First-principles data

When AlLa$_{3}$Se$_{6}$ [Cmc2$_{1}$] is calculated with HSE06+D3, the V/N is 28 Å3/atom.
When Cs2SnTe4 [Pnma] is calculated with HSE06+D3 (remark: with a line 72% as strong at 157 cm⁻¹), the HSE06 Raman shift of the most intense line is 126 1/cm.
We ran r2SCAN on BaZnO$_{2}$ (barium zincate) [P3$_{1}$21] and found that its κ$_{ph}$,a (300 K, r2SCAN BTE) is 2.74 W/m·K, its lattice contribution to the thermal conductivity along b at 300 K (Boltzmann transport, r2SCAN meta-GGA) is 2.74 W/m·K, its lattice thermal conductivity along [001] at 300 K obtained by solving the BTE with r2SCAN force constants is 3.17 W/m·K, its r2SCAN BTE mean free path Λ$_{50}$ at 50% thermal conductivity accumulation at 300 K is 42.2 nm, its lattice contribution to the thermal conductivity at 300 K (directional average, single isotope per element, r2SCAN + BTE) is 2.89 W/m·K and its 4ph scattering rate Γ$_{4ph}$ normalised by the total rate for heat-carrying modes at 300 K (BTE with r2SCAN force constants) is 10.0 %.
When PdZrGe [Pnma] is calculated with r2SCAN, the calculated density is 8.73 g/cm3, the energy above the lowest-energy combination of other phases is -150 meV atom⁻¹, the cohesive energy is 5.51 eV/atom and the total density of states (TDOS) at E$_{F}$ is 0.06 per eV per atom.